Calculated properties

[CCSD(T)//ωB97X-D3(BJ)] gas-phase dissociative ionization e⁻ + AlH3(OMe2) → AlH2(OMe2)⁺ + H + 2 e⁻ (remark: not checked against measurements): 0 K thermochemical limit for the reaction = 8.95 eV
[ωB97M-V//ωB97X-D3(BJ)] gas-phase ion-pair formation e⁻ + GaH2Ph → GaH2⁺ + Ph⁻ + e⁻ (remark: not checked against measurements): 0 K thermochemical limit for the reaction = 9.55 eV
[r2SCAN-D4//ωB97X-D3(BJ)] gas-phase dissociative electron attachment e⁻ + TMDSO → (CH3)2SiHOSiH(CH2)CH3 + H⁻, parent molecule: 1,1,3,3-tetramethyldisiloxane (remark: not checked against measurements): 0 K thermochemical limit for the reaction = 3.43 eV
[B2GP-PLYP-D3(BJ)//ωB97X-D3(BJ)] electron-induced cleavage of a free RhI(CO)3 molecule into neutral RhI(CO)2, the CO⁺ fragment ion and 2 outgoing electrons (remark: not checked against measurements): 0 K thermochemical limit for the reaction = 15.55 eV